Within r²SCAN+rVV10, the reaction AlCl3 → AlCl2* + Cl* (dissociative adsorption) on W(110) clean surface (1.13 nm² cell) is found to have a transition-state Bader charge of the reacting Al atom of 1.92 e and a transition-state Bader charge of the reacting Cl atom of -0.75 e.

Within r²SCAN+rVV10, the reaction GeH4(g) → GeH3* + H* (dissociative adsorption; GeH3 goes to the N atom and H to the Al atom) at two bonded surface atoms (bare Al and bare N) on clean AlN(10-10) (1.23 nm² cell) is found to have a transition-state Bader charge of the reacting Al atom of 2.48 e, a transition-state Bader charge of the reacting N atom of -2.35 e, a transition-state Bader charge of the reacting Ge atom of 1.47 e and a transition-state Bader charge of the reacting H atom of -0.61 e.